First-principles data

gallium thorium telluride (Ga6ThTe8) in P63/mmc, hexagonal
functional: r²SCAN+D4
density: 5.77 g/cm³
energy above competing phases: 64 meV/atom

Mn2Fe2BAs2 in I4/m, tetragonal
functional: r²SCAN
lead of parallel spins over the best other order: 86 meV per magnetic atom